[DFT-r2SCAN] ZrTa₄C₅ [R3̄m, No. 166], Hf replacing Zr, 1 in 4 (remark: doubtful: two programs disagree under PBEsol): substitution energy = -0.2 eV
[DFT-r2SCAN] 2H-molybdenum disulfide, Ta replacing Mo, 1 in 8 (remark: doubtful: it includes the strain energy of another functional's geometry): substitution energy = -0.6 eV
[DFT-PBEsol] Cu₂GaAlO₄ [P3̄m1, No. 164], Ge replacing Al, under -1.2% of biaxial strain in the (0001) plane, 1 in 4: substitution energy = 5.4 eV
[DFT-PBE] B2 MnZn [Pm-3m], Cd substituting for Zn, 1 in 16: substitution energy = 0.7 eV